DFT results

Task: estimate the r2SCAN+SOC result for Ti4PtAg [P4/mmm].
Answer: density of states within about 0.2 eV of the Fermi level 0.530 states/eV per atom

Task: estimate the SevenNet-0 (machine-learned potential) result for MgO2 [Pa-3] (remark: without LO-TO splitting).
Answer: highest zone-center phonon frequency 741 cm-1

Task: estimate the PBEsol on HSE06 bands+SOC result for LiTaRuGe [F-43m].
Answer: electron mobility at 300 K (mean over directions) 343.6 cm²/(V s) and hole mobility at 300 K (mean over directions) 150.0 cm²/(V s)

Q: What does PBEsol give for Cr2InB2 [Cmmm] (+4.5% uniaxial strain along [010]) (remark: without LO-TO splitting)?
A: The highest zone-center phonon frequency is 918 cm-1.